Calculated properties

Q: What does GGA-PBEsol give for ordered In0.5Ga0.5N [P-4m2] (+4.5% [001] uniaxial strain)?
A: The cell volume per atom is 13.5 Å³/atom.